First-principles data

O at the Σ11 (113)[1-10] STGB of Ir (fcc), taking the place of iridium atoms, 2.72 solute atoms per square nanometre by LAK + Landauer transport (remark: the same calculation in r2SCAN missed its lab check on pure metals' clean boundaries) → increase in resistance-area product over the clean boundary 0.189 fΩ m², RA 0.489 fΩ m², electron reflection coefficient R (mean) 49.5 %, Landauer–Büttiker conductance per unit area 1.013 ×10¹⁵ S/m²
H at the Σ9 (221)[1-10] symmetric tilt grain boundary in fcc Cu, interstitial solute, 5.21×10¹⁴ atoms/cm² by LAK + Landauer transport (remark: the same calculation in r2SCAN missed its lab check on pure metals' clean boundaries) → increase in resistance-area product over the clean boundary 0.149 fΩ m², RA 0.402 fΩ m², electron reflection coefficient R (mean) 31.4 %, Landauer–Büttiker conductance per unit area 0.7804 ×10¹⁵ S/m²
Σ9 (221)[1-10] symmetric tilt grain boundary in CsCl-type RuAl doped with interstitial nitrogen, GB solute coverage = 1.25 atoms nm⁻² by LAK + Landauer transport (remark: the same calculation in r2SCAN missed its lab check on pure metals' clean boundaries; may not be converged) → increase in resistance-area product over the clean boundary 0.124 fΩ m², RA 1.02 fΩ m², electron reflection coefficient R (mean) 58.5 %, Landauer–Büttiker conductance per unit area 0.5710 ×10¹⁵ S/m²
Si at the (10-11)[1-210] symmetric tilt grain boundary in hcp Ru, substituting for Ru, 2.53 solute atoms per nm² by LAK + Landauer transport (remark: the same calculation in r2SCAN missed its lab check on pure metals' clean boundaries; may not be converged) → increase in resistance-area product over the clean boundary 0.254 fΩ m², RA 0.541 fΩ m², electron reflection coefficient R (mean) 46.8 %, Landauer–Büttiker conductance per unit area 0.8651 ×10¹⁵ S/m²
Si-doped Σ5 (210)[001] symmetric tilt grain boundary in fcc Rh, taking the place of rhodium atoms, 6.19 solute atoms per square nanometre by r2SCAN + Landauer transport (remark: this method missed its lab check on pure metals' clean boundaries; the solute changed the boundary's structure; may not be converged) → increase in resistance-area product over the clean boundary 0.185 fΩ m², RA 0.494 fΩ m², electron reflection coefficient R (mean) 53.8 %, Landauer–Büttiker conductance per unit area 1.089 ×10¹⁵ S/m²
C at the Σ3 (111)[1-10] symmetric tilt grain boundary in bcc Mo, interstitial, 5.82 solute atoms per nm² by PBEsol + Landauer transport (remark: the same calculation in r2SCAN missed its lab check on pure metals' clean boundaries; may not be converged) → increase in resistance-area product over the clean boundary 0.288 fΩ m², RA 1.06 fΩ m², electron reflection coefficient R (mean) 57.0 %, Landauer–Büttiker conductance per unit area 0.5376 ×10¹⁵ S/m²
S substituting for Ni at the Σ5 (310)[001] symmetric tilt grain boundary in CsCl-type NiAl, 1.29 solute atoms per nm² by LAK + Landauer transport (remark: the same calculation in r2SCAN missed its lab check on pure metals' clean boundaries; may not be converged) → increase in resistance-area product over the clean boundary 0.227 fΩ m², RA 0.822 fΩ m², electron reflection coefficient R (mean) 45.0 %, Landauer–Büttiker conductance per unit area 0.5481 ×10¹⁵ S/m²